DFT results

| compound | symmetry | case | method | remark | mean atomic volume [Å^3/atom] |
|---|---|---|---|---|---|
| Ba3SiSe | P3m1 | - | PBE | doubtful | 39.9 |
| CdZnTe2 | P3m1 | [11-20] axis strained uniaxially by -2% | MACE-MPA-0 (machine-learned potential) | - | 33.0 |